Simulation summary

With HSE06, we obtain for Zn and Ti co-doped wurtzite GaN (16.7% and 16.7% of cation sites, respectively) (stress-free, one quasi-random Ga32Zn8Ti8N48 cell, single domain) (remark: not checked against measurements) an e33 piezoelectric coefficient of 0.88 C/m², an e31 piezoelectric coefficient of -0.37 C/m², an e15 piezoelectric coefficient of -0.19 C/m² and a substrate-clamped piezoelectric coefficient (e<sub>31</sub>,f) of -0.67 C/m².
With HSE06, we obtain for Ca and Hf co-doped wurtzite Al<sub>0.67</sub>Sc<sub>0.33</sub>N (8.33% and 8.33% of cation sites, respectively) (stress-free, one quasi-random Al24Sc16Hf4Ca4N48 cell, single domain) (remark: not checked against measurements; functionals disagree widely) an e33 piezoelectric coefficient of 3.19 C/m².
Calculations on the polar Pca2₁ phase of HfO<sub>2</sub> with 6.25 cat.% Sc and compensating vacancies on 1.56% of O sites ((111) film at +2% biaxial strain, one quasi-random Hf30Sc2O63 cell, single domain, axis 1 the long one and 3 along the polarization as counted from fluorite) with PBEsol (remark: not checked against measurements) yield an e33 piezoelectric coefficient of -1.21 C/m², an e31 piezoelectric coefficient of -2.32 C/m², an e32 piezoelectric coefficient of -1.58 C/m², an e15 piezoelectric coefficient of -0.37 C/m² and an e24 piezoelectric coefficient of 0.68 C/m².
With LDA, we obtain for Mg and W co-doped wurtzite GaN (25% and 8.33% of cation sites, respectively) (stress-free, one quasi-random Ga32Mg12W4N48 cell, single domain) (remark: not checked against measurements; the gap is narrow, which makes responses unsure) an e33 piezoelectric coefficient of 1.12 C/m², an e31 piezoelectric coefficient of -0.40 C/m², an e15 piezoelectric coefficient of -0.30 C/m² and a substrate-clamped piezoelectric coefficient (e<sub>31</sub>,f) of -0.80 C/m².
With LDA, we obtain for polar orthorhombic (Pca21) HfO2 with Ce on 12.5% of the cation sites, with the dopants filling adjacent cation planes in turn, normal to the polar phase's a axis (stress-free, Hf28Ce4O64 cell, single domain, axis 1 the long one and 3 along the polarization as counted from fluorite) (remark: not checked against measurements) an e33 piezoelectric coefficient of -1.94 C/m², an e31 piezoelectric coefficient of -1.28 C/m², an e32 piezoelectric coefficient of -1.59 C/m², an e15 piezoelectric coefficient of -0.12 C/m² and an e24 piezoelectric coefficient of 0.72 C/m².
Calculations on Zn and Hf co-doped wurtzite AlN (8.33% and 8.33% of cation sites, respectively) ((0001) film at +1% biaxial strain, one quasi-random Al40Zn4Hf4N48 cell, single domain) with PBEsol (remark: not checked against measurements) yield an e33 piezoelectric coefficient of 2.09 C/m², an e31 piezoelectric coefficient of -0.64 C/m², an e15 piezoelectric coefficient of -0.26 C/m² and a substrate-clamped piezoelectric coefficient (e<sub>31</sub>,f) of -1.52 C/m².
With LDA, we obtain for wurtzite ZnO with Na on 8.33% of the cation sites and Y on 8.33% of the cation sites (stress-free, one quasi-random Zn40Na4Y4O48 cell, single domain) (remark: not checked against measurements) an e33 piezoelectric coefficient of 1.58 C/m², an e31 piezoelectric coefficient of -0.75 C/m², an e15 piezoelectric coefficient of -0.58 C/m² and a substrate-clamped piezoelectric coefficient (e<sub>31</sub>,f) of -1.73 C/m².
Calculations on wurtzite GaN with Sc on 25% of the cation sites, with the dopants filling adjacent basal planes in turn (stress-free, Ga36Sc12N48 cell, single domain) with LDA (remark: not checked against measurements) yield an e33 piezoelectric coefficient of 0.85 C/m², an e31 piezoelectric coefficient of -0.37 C/m², an e15 piezoelectric coefficient of -0.42 C/m² and a substrate-clamped piezoelectric coefficient (e<sub>31</sub>,f) of -0.66 C/m².